Simulation summary

HSE06 predicts that zirconium nitride fluoride in P21/c has a κL along a at 300 K (HSE06, BTE) of 3.64 W/m-K, a phononic thermal conductivity κph parallel to the crystallographic b axis at 300 K from the BTE at the HSE06 level of 6.55 W/m-K, a lattice part of the thermal conductivity parallel to c at 300 K (Boltzmann transport theory, HSE06 hybrid DFT) of 7.97 W/m-K, a phonon mean free path at 50% cumulative lattice thermal conductivity at 300 K (BTE, HSE06) of 5.3 nm, a directionally averaged lattice thermal conductivity κL of the isotopically pure crystal at 300 K from the HSE06 phonon BTE of 6.10 W/m-K and a 4ph share of the total scattering rate of heat-carrying phonons at 300 K (HSE06 phonon BTE) of 8.2 %.
HSE06 predicts that CdO8Zn7 in P3m1 has a κL along a at 300 K (HSE06, BTE) of 18.95 W/m-K, a phononic thermal conductivity κph parallel to the crystallographic b axis at 300 K from the BTE at the HSE06 level of 18.95 W/m-K, a lattice part of the thermal conductivity parallel to c at 300 K (Boltzmann transport theory, HSE06 hybrid DFT) of 20.08 W/m-K, a phonon mean free path at 50% cumulative lattice thermal conductivity at 300 K (BTE, HSE06) of 136.0 nm, a directionally averaged lattice thermal conductivity κL of the isotopically pure crystal at 300 K from the HSE06 phonon BTE of 20.63 W/m-K and a 4ph share of the total scattering rate of heat-carrying phonons at 300 K (HSE06 phonon BTE) of 9.0 %.
HSE06 gives AgO2Sm in R-3m a κL along a at 300 K (HSE06, BTE) of 13.81 W/m-K, a phononic thermal conductivity κph parallel to the crystallographic b axis at 300 K from the BTE at the HSE06 level of 13.81 W/m-K, a lattice part of the thermal conductivity parallel to c at 300 K (Boltzmann transport theory, HSE06 hybrid DFT) of 19.79 W/m-K, a phonon mean free path at 50% cumulative lattice thermal conductivity at 300 K (BTE, HSE06) of 113.9 nm, a directionally averaged lattice thermal conductivity κL of the isotopically pure crystal at 300 K from the HSE06 phonon BTE of 16.40 W/m-K and a 4ph share of the total scattering rate of heat-carrying phonons at 300 K (HSE06 phonon BTE) of 17.6 %.
HSE06 predicts that Al2Cu2S3Te in C2 has a κL along a at 300 K (HSE06, BTE) of 4.98 W/m-K, a phononic thermal conductivity κph parallel to the crystallographic b axis at 300 K from the BTE at the HSE06 level of 3.86 W/m-K, a lattice part of the thermal conductivity parallel to c at 300 K (Boltzmann transport theory, HSE06 hybrid DFT) of 4.72 W/m-K, a phonon mean free path at 50% cumulative lattice thermal conductivity at 300 K (BTE, HSE06) of 126.8 nm, a directionally averaged lattice thermal conductivity κL of the isotopically pure crystal at 300 K from the HSE06 phonon BTE of 4.54 W/m-K and a 4ph share of the total scattering rate of heat-carrying phonons at 300 K (HSE06 phonon BTE) of 13.4 %.
Experimentally, MgGa2O4 (spinel, Fd-3m) has a thermal conductivity of 16.26 W/(m K) (single crystal, 298 K). HSE06 predicts that inverse spinel magnesium gallium oxide in Imma has a κL along a at 300 K (HSE06, BTE) of 31.03 W/m-K, a phononic thermal conductivity κph parallel to the crystallographic b axis at 300 K from the BTE at the HSE06 level of 28.31 W/m-K, a lattice part of the thermal conductivity parallel to c at 300 K (Boltzmann transport theory, HSE06 hybrid DFT) of 27.60 W/m-K, a phonon mean free path at 50% cumulative lattice thermal conductivity at 300 K (BTE, HSE06) of 197.3 nm, a directionally averaged lattice thermal conductivity κL of the isotopically pure crystal at 300 K from the HSE06 phonon BTE of 29.40 W/m-K and a 4ph share of the total scattering rate of heat-carrying phonons at 300 K (HSE06 phonon BTE) of 3.2 %.
HSE06 predicts that rock-salt BaTe in Fm-3m has a κL along a at 300 K (HSE06, BTE) of 7.38 W/m-K, a phononic thermal conductivity κph parallel to the crystallographic b axis at 300 K from the BTE at the HSE06 level of 7.38 W/m-K, a lattice part of the thermal conductivity parallel to c at 300 K (Boltzmann transport theory, HSE06 hybrid DFT) of 7.38 W/m-K, a phonon mean free path at 50% cumulative lattice thermal conductivity at 300 K (BTE, HSE06) of 34.2 nm, a directionally averaged lattice thermal conductivity κL of the isotopically pure crystal at 300 K from the HSE06 phonon BTE of 7.55 W/m-K and a 4ph share of the total scattering rate of heat-carrying phonons at 300 K (HSE06 phonon BTE) of 22.5 %.
HSE06 predicts that AgHg2AlTe4 in I-42m has a κL along a at 300 K (HSE06, BTE) of 1.25 W/m-K, a phononic thermal conductivity κph parallel to the crystallographic b axis at 300 K from the BTE at the HSE06 level of 1.25 W/m-K, a lattice part of the thermal conductivity parallel to c at 300 K (Boltzmann transport theory, HSE06 hybrid DFT) of 1.12 W/m-K, a phonon mean free path at 50% cumulative lattice thermal conductivity at 300 K (BTE, HSE06) of 123.0 nm, a directionally averaged lattice thermal conductivity κL of the isotopically pure crystal at 300 K from the HSE06 phonon BTE of 1.21 W/m-K and a 4ph share of the total scattering rate of heat-carrying phonons at 300 K (HSE06 phonon BTE) of 28.7 %.
HSE06 gives alpha-ferrous sulphate (remark: without scattering by spins) a κL along a at 300 K (HSE06, BTE) of 4.69 W/m-K, a phononic thermal conductivity κph parallel to the crystallographic b axis at 300 K from the BTE at the HSE06 level of 3.66 W/m-K, a lattice part of the thermal conductivity parallel to c at 300 K (Boltzmann transport theory, HSE06 hybrid DFT) of 3.06 W/m-K, a directionally averaged lattice thermal conductivity κL of the isotopically pure crystal at 300 K from the HSE06 phonon BTE of 3.82 W/m-K and a maximum directional lattice thermal conductivity κ_lat at T = 300 K (BTE with HSE06 force constants) of 4.69 W/m-K.
HSE06 gives Ba2Cu3O5 in Cmmm (remark: without scattering by spins) a κL along a at 300 K (HSE06, BTE) of 6.74 W/m-K, a phononic thermal conductivity κph parallel to the crystallographic b axis at 300 K from the BTE at the HSE06 level of 5.07 W/m-K, a lattice part of the thermal conductivity parallel to c at 300 K (Boltzmann transport theory, HSE06 hybrid DFT) of 3.15 W/m-K, a directionally averaged lattice thermal conductivity κL of the isotopically pure crystal at 300 K from the HSE06 phonon BTE of 5.01 W/m-K and a maximum directional lattice thermal conductivity κ_lat at T = 300 K (BTE with HSE06 force constants) of 6.74 W/m-K.
HSE06 gives vanadyl difluoride in Cc (remark: without scattering by spins) a κL along a at 300 K (HSE06, BTE) of 7.36 W/m-K, a phononic thermal conductivity κph parallel to the crystallographic b axis at 300 K from the BTE at the HSE06 level of 7.36 W/m-K, a lattice part of the thermal conductivity parallel to c at 300 K (Boltzmann transport theory, HSE06 hybrid DFT) of 6.44 W/m-K, a directionally averaged lattice thermal conductivity κL of the isotopically pure crystal at 300 K from the HSE06 phonon BTE of 7.06 W/m-K and a maximum directional lattice thermal conductivity κ_lat at T = 300 K (BTE with HSE06 force constants) of 7.36 W/m-K.
HSE06 gives Y2HfO5 in Cmcm a κL along a at 300 K (HSE06, BTE) of 11.96 W/m-K, a phononic thermal conductivity κph parallel to the crystallographic b axis at 300 K from the BTE at the HSE06 level of 8.10 W/m-K, a lattice part of the thermal conductivity parallel to c at 300 K (Boltzmann transport theory, HSE06 hybrid DFT) of 12.79 W/m-K, a phonon mean free path at 50% cumulative lattice thermal conductivity at 300 K (BTE, HSE06) of 61.9 nm, a directionally averaged lattice thermal conductivity κL of the isotopically pure crystal at 300 K from the HSE06 phonon BTE of 10.97 W/m-K and a 4ph share of the total scattering rate of heat-carrying phonons at 300 K (HSE06 phonon BTE) of 4.8 %.
HSE06 gives GaMg2N4Sb in Pmn21 a κL along a at 300 K (HSE06, BTE) of 76.90 W/m-K, a phononic thermal conductivity κph parallel to the crystallographic b axis at 300 K from the BTE at the HSE06 level of 50.33 W/m-K, a lattice part of the thermal conductivity parallel to c at 300 K (Boltzmann transport theory, HSE06 hybrid DFT) of 63.06 W/m-K, a phonon mean free path at 50% cumulative lattice thermal conductivity at 300 K (BTE, HSE06) of 337.8 nm, a directionally averaged lattice thermal conductivity κL of the isotopically pure crystal at 300 K from the HSE06 phonon BTE of 66.44 W/m-K and a 4ph share of heat-carrying phonon scattering at T = 300 K in HSE06 of 2.43 %.